{"formula": "dissociation of adsorbed cyclo[CCCH2CH2CCCHCH] into cyclo[CCCH2CHCCCHCH]* and H* on Ir(100)", "xc": "harmonic transition-state theory on rev-vdW-DF2", "remark": "this method missed its lab check on barriers", "log10 of the forward rate coefficient in s⁻¹ at 200 °C": 4.6, "log10 of the forward rate coefficient in s⁻¹ at 300 °C": 6.1, "log10 of the forward rate coefficient in s⁻¹ at 400 °C": 7.1, "log10 of the site-normalized backward rate constant in s⁻¹ at unit coverages, 300 °C": 4.3}
{"formula": "the reaction CH2CHCH(CH2)O* + O* → CH2CCH(CH2)O* + OH* on Rh(100)", "xc": "harmonic transition-state theory on RPBE//rev-vdW-DF2", "log10 of the forward rate constant in s⁻¹ at 200 °C, per site at unit coverages": 0.4, "log10 of the forward rate constant in s⁻¹ at 300 °C, per site at unit coverages": 2.6, "log10 of the forward rate constant in s⁻¹ at 400 °C, per site at unit coverages": 4.1, "log10 of the site-normalized backward rate constant in s⁻¹ at unit coverages, 300 °C": 3.7}
{"formula": "reaction Ru(hfac)2(CO)2* → Ru(hfac)2(CO)* + CO* on Ru(0001) precovered with 3.8 CO per nm²", "case": "1.59 nm² cell, hfac: hexafluoroacetylacetonate", "xc": "harmonic transition-state theory on RPBE//rev-vdW-DF2", "remark": "may be too fast, as any rise to the separated fragments isn't counted; the reactant is unbound in this method, so this means little", "log10 of the forward rate coefficient in s⁻¹ at 200 °C": 11.5, "log10 of the forward rate coefficient in s⁻¹ at 300 °C": 11.8, "log10 of the forward rate coefficient in s⁻¹ at 400 °C": 12.0}
{"formula": "reaction Mo(PhMe)* → Mo* + PhMe* on Mo(110)", "xc": "harmonic transition-state theory on RPBE//rev-vdW-DF2", "remark": "an adsorbate's ring lies on the surface, and has nearly left its metal", "log10 of the forward rate coefficient in s⁻¹ at 200 °C": 9.7, "log10 of the forward rate coefficient in s⁻¹ at 300 °C": 10.3, "log10 of the forward rate coefficient in s⁻¹ at 400 °C": 10.7}
{"formula": "AlH(N(CH3)2)* → Al(N(CH3)2)* + H* on the Al/Ru-terminated RuAl(110) surface", "xc": "harmonic transition-state theory on r2SCAN+rVV10//rev-vdW-DF2", "remark": "the same calculation in rev-vdW-DF2 missed its lab check on barriers; the slab's lower magnetic state isn't used", "log10 of the forward rate coefficient in s⁻¹ at 200 °C": 12.0, "log10 of the forward rate coefficient in s⁻¹ at 300 °C": 12.3, "log10 of the forward rate coefficient in s⁻¹ at 400 °C": 12.5}
{"formula": "reaction Si2Cl6* → 2 SiCl3* on Mo/Si-terminated tetragonal MoSi2(110)", "xc": "harmonic transition-state theory on r2SCAN+rVV10//rev-vdW-DF2", "remark": "the same calculation in rev-vdW-DF2 missed its lab check on barriers; the barrier may be too low, as DFT didn't follow the whole path; it probably has a faster way to split", "log10 of the forward rate coefficient in s⁻¹ at 200 °C": 8.9, "log10 of the forward rate coefficient in s⁻¹ at 300 °C": 9.6, "log10 of the forward rate coefficient in s⁻¹ at 400 °C": 10.0, "log10 of the site-normalized backward rate constant in s⁻¹ at unit coverages, 300 °C": 0.4, "log10 of the probability of reaction per surface impingement from the gas at 300 °C": 0.0}
{"formula": "elementary step CH3C(CH)NH2* → CH3C(C)NH2* + H* at the Co/Si-terminated (110) surface of CoSi2", "xc": "harmonic transition-state theory on RPBE//rev-vdW-DF2", "log10 of the forward rate coefficient in s⁻¹ at 200 °C": 4.5, "log10 of the forward rate coefficient in s⁻¹ at 300 °C": 6.4, "log10 of the forward rate coefficient in s⁻¹ at 400 °C": 7.8, "log10 of the site-normalized backward rate constant in s⁻¹ at unit coverages, 300 °C": 5.9}